Relaxed structures from a DFT study of an ordered monolayer of the carboxylic acid C12H24O3 (R-COOH → RCOO* + H*, R = 11-hydroxyundecyl, H* on a surface anion) on bare GaN(10-10)

They can include metastable forms, forms that only their symmetry keeps from distorting, and reference structures, such as a clean host or a free molecule. Many lattices were held, and may come from another functional. Learned potentials proposed many of the starting structures, and made any amorphous part.

A slab (24 C, 40 Ga, 48 H, 40 N and 6 O atoms), relaxed in rev-vdW-DF2 with the first 40 atoms held:
158
Lattice="-13.6372 -1.5158 0 -0.3234 -6.0632 0 0 0 48" pbc="T T F"
N -5.444 -6.62 1
N -13.497 -5.104 1
N -2.652 -5.104 1
N -10.705 -3.588 1
N -7.912 -2.072 1
Ga -12.642 -6.679 1.248
Ga -9.85 -5.163 1.248
Ga -7.057 -3.647 1.248
Ga -4.265 -2.131 1.248
Ga -1.473 -0.616 1.248
Ga -4.343 -5.317 1.797
Ga -12.396 -3.802 1.797
Ga -1.551 -3.802 1.797
Ga -9.604 -2.286 1.797
Ga -6.812 -0.77 1.797
N -10.855 -6.64 1.881
N -8.063 -5.125 1.881
N -5.271 -3.609 1.881
N -13.324 -2.093 1.881
N -2.479 -2.093 1.881
N -4.051 -5.856 3.729
N -12.104 -4.341 3.729
N -1.259 -4.341 3.729
N -9.312 -2.825 3.729
N -6.519 -1.309 3.729
Ga -11.179 -6.043 3.779
Ga -0.334 -6.043 3.779
Ga -8.387 -4.527 3.779
Ga -5.595 -3.012 3.779
Ga -2.803 -1.496 3.779
N -12.261 -7.38 4.649
Ga -5.745 -6.065 4.622
N -9.469 -5.864 4.649
Ga -2.953 -4.549 4.622
N -6.677 -4.348 4.649
Ga -11.006 -3.033 4.622
Ga -0.161 -3.033 4.622
N -3.885 -2.832 4.649
Ga -8.214 -1.517 4.622
N -1.093 -1.316 4.649
Ga -12.569 -6.818 6.523
N -5.44 -6.622 6.487
Ga -9.777 -5.308 6.521
N -13.51 -5.106 6.496
N -2.645 -5.094 6.494
Ga -6.984 -3.776 6.513
N -10.706 -3.59 6.488
Ga -4.18 -2.278 6.518
N -7.92 -2.064 6.51
Ga -1.398 -0.754 6.515
Ga -7.135 -6.802 7.396
N -10.87 -6.615 7.429
Ga -4.345 -5.296 7.392
N -8.065 -5.089 7.439
Ga -12.414 -3.784 7.405
N -5.292 -3.584 7.437
Ga -9.642 -2.265 7.409
N -13.353 -2.066 7.439
N -2.48 -2.074 7.439
Ga -1.556 -3.792 7.451
N -4.033 -5.876 9.224
N -12.095 -4.352 9.232
Ga -13.908 -7.553 9.33
Ga -8.428 -4.56 9.316
Ga -5.517 -3.007 9.318
N -9.33 -2.853 9.324
Ga -2.826 -1.558 9.313
N -6.492 -1.315 9.311
Ga -11.183 -6.078 9.358
N -1.263 -4.352 9.374
Ga -8.3 -1.378 9.921
Ga -5.712 -6.025 10.114
Ga -11.11 -2.953 10.143
N -12.269 -7.359 10.215
N -9.471 -5.858 10.189
Ga -13.751 -4.535 10.17
Ga -3.041 -4.487 10.153
N -6.675 -4.348 10.163
N -3.886 -2.824 10.237
N -1.082 -1.341 10.179
H -6.803 -4.097 11.153
H -1.238 -1.037 11.15
O -5.247 -6.236 11.982
O -3.108 -5.422 11.971
O -13.136 -4.765 12.022
O -11.088 -3.747 11.963
C -4.082 -6.062 12.503
C -11.96 -4.521 12.486
H -10.988 -7.025 12.655
H -2.963 -2.496 12.828
H -9.649 -5.904 12.926
C -10.535 -6.353 13.406
H -1.599 -1.577 13.504
H -9.159 -2.853 13.585
C -11.547 -5.241 13.743
C -2.639 -1.899 13.701
C -3.54 -0.656 13.837
H -7.845 -1.733 14.013
H -1.692 -4.457 14.077
H -12.439 -5.676 14.216
H -4.523 -0.949 14.234
H -11.086 -4.513 14.435
C -8.786 -2.185 14.385
H -3.402 -5.999 14.53
C -10.141 -7.147 14.648
H -7.826 -4.819 14.686
H -0.629 -3.348 14.939
C -1.618 -3.84 14.994
C -2.69 -2.755 14.969
H -3.695 -3.212 15.059
H -10.727 -1.547 15.083
H -6.519 -3.729 15.178
H -0.309 -0.304 15.248
H -9.743 -6.457 15.42
C -7.499 -4.138 15.497
C -8.508 -2.999 15.65
H -6.587 -6.743 15.897
H -2.572 -2.108 15.858
H -9.466 -3.424 16.013
H -13.208 -6.792 16.139
C -0.55 -5.793 16.193
C -1.655 -4.738 16.234
H -2.644 -5.227 16.324
H -12.726 -3.712 16.26
H -8.153 -2.317 16.45
H -5.318 -5.646 16.477
C -6.314 -6.06 16.726
C -7.335 -4.927 16.798
H -11.404 -5.594 17.069
H -8.315 -5.346 17.096
H -1.561 -4.121 17.148
H -5.194 -2.621 17.081
C -12.648 -3.191 17.235
H -11.711 -2.602 17.179
H -1.137 -1.281 17.414
C -0.19 -0.711 17.366
H -7.049 -4.231 17.611
H -3.899 -1.585 17.704
C -4.913 -1.964 17.925
H -9.855 -1.465 17.895
C -5.895 -0.798 18.026
C -11.305 -5.155 18.081
H -10.375 -4.559 18.077
C -12.504 -4.237 18.341
H -6.9 -1.171 18.302
H -0.119 -0.153 18.32
H -13.432 -4.837 18.403
H -5.908 -6.181 18.843
O -9.715 -1.086 18.784
O -3.935 -3.892 18.949
H -12.09 -6.879 19.143
C -11.153 -6.29 19.086
C -4.853 -2.805 19.186
H -12.388 -3.735 19.319
H -5.86 -3.196 19.432
H -3.875 -4.431 19.759
H -4.511 -2.189 20.041
H -10.947 -5.894 20.093
